We ran r2SCAN ΔSCF on a Ga atom (neighbours O at 1.82, 1.82, 1.89 and 1.89 Å; nearest metal In at 3.04 Å) in amorphous mixed oxide of indium, gallium and zinc in the atomic proportions 10:1:1 (defect-free, quenched sample 1) (remark: not checked against measurements; a learned potential made the glass) and found that its Ga 2p core-level binding energy shift relative to the Ga average in the defect-free film is 0.45 eV.
We ran HISS on interstitial H near the interface of amorphous SiO2 on amorphous InGaZnO4 (model 2) (0.4 Å into the amorphous SiO2 from interface 2, bonded to 1 O at charge +1, bonded to 1 Zn at charge -1) (remark: one site in one model; a metastable level in HSE06; the H stays a proton, with its electrons on the stack's own atoms; its depth differs with its charge; the same calculation in HSE06 missed its lab check) and found that its (0/-1) charge transition level above the a-InGaZnO4 VBM is 2.48 eV.
When the gas-phase reaction BiF → Bi + F is calculated with r2SCAN-D4//PBE0-D3(BJ) (remark: not checked against measurements; spin-orbit coupling is treated only roughly), the bond dissociation enthalpy at 298 K is 383.7 kJ mol⁻¹.
When As incorporated on the B sublattice (As_B) in zinc blende boron phosphide (charge +2) is calculated with DFT (PBEsol) (remark: from a small supercell, whose images affect the defect strongly), the arsenic–phosphorus distance for the 4 closest phosphorus neighbors is 2.23 angstrom and the As–P bond-stretching force constant (4 nearest P neighbours) is 12.5 eV/Å².
When an intermediate of the gas-phase ligand exchange TiCpCl3 + AlH3 → TiHCpCl2 + AlH2Cl (singlet, with both the old and the new bonds) is calculated with r2SCAN-D4//ωB97X-D3(BJ) (remark: not checked against measurements), the ΔH(298 K) relative to separated reactants is -92.2 kJ mol⁻¹.
When an unsupported 0.4-nm-thick nanosheet with (0001) faces, made of cobalt (space group P63/mmc) (2 atomic layers) is calculated with r2SCAN on rescaled PBEsol geometries, the electronic density of states at the Fermi energy, N(EF) is 0.688 states/(eV atom).
We ran r2SCAN with half a core hole on the mean spectrum of 8 random O atoms in amorphous mixed oxide of indium, gallium and zinc in the atomic proportions 2:2:1 (defect-free, quenched sample 3, 1 eV broadening, energy scale calibrated to ZnO's measured peak) (remark: such values missed their lab check; a learned potential made the glass) and found that its photon energy at which the O K-edge absorption cross section first reaches 0.25 Mb is 531.58 eV, its normalized first moment of the O K-edge XAS spectrum over 528–548 eV is 538.64 eV, its O K-edge NEXAFS peak position (1st of 2) is 533.6 eV and its O K-edge NEXAFS peak energy (2nd peak out of 2) is 538.2 eV.
When interstitial N inside the layer in free-standing monolayer 2H-MoTe2 is calculated with r2SCAN+rVV10 (remark: the same atoms are lower as another defect; such values missed their lab check), the (0/1+) charge transition level above the VBM is 0.12 eV, the (0/1+) charge transition level below the CBM is 1.06 eV, the absolute (+1/0) transition level (vacuum level = 0) is -4.96 eV, the (1-/0) charge transition level above the VBM is 1.43 eV, the (1-/0) charge transition level below the CBM is -0.25 eV and the absolute (0/-1) transition level (vacuum level = 0) is -3.65 eV.
We ran RPBE on a single Si adatom on bare C54-TiSi2(001) (remark: not checked against measurements; the thin slab distorts; the surface is metastable, as it has a lower form) and found that its Eb of the adatom relative to the free atom (negative = bound) is -4.620 eV.
We ran PBEsol ΔSCF on r2SCAN+rVV10 geometries on a C atom (in C5H5; bonded to H and 2 C; one of 4 alike) of reacted ZrCp(NMe2)3 (split into C6H18N3Zr (on Al and O) and C5H5 (on Al)) on bare α-Al2O3(0001) (coverage 0.73 per nm²) (remark: not checked against measurements; other products may be lower) and found that its core-level C 1s binding-energy shift (relative to C bonded to H, 2 C and Zr in gaseous ZrCp(NMe2)3) is -1.66 eV.
When an isolated pair of neutral Si and Pt atoms (lowest electronic state found, head-on collision, by centre-of-mass energy) is calculated with scalar-relativistic MP2 (remark: not checked against measurements), the minimum interatomic separation R_min in a collision at 1000 eV is 0.574 angstrom.
We ran HSE06-D3(BJ)//r2SCAN+rVV10 on the reaction Li* + F* + HCOOH(g) → Li(HCOO)* + HF(g) at a top Li atom (originally bonded to 5 F) on LiF(100) slab (1.18 nm² cell) (remark: not checked against measurements) and found that its ΔE of ligand uptake is 0.49 eV.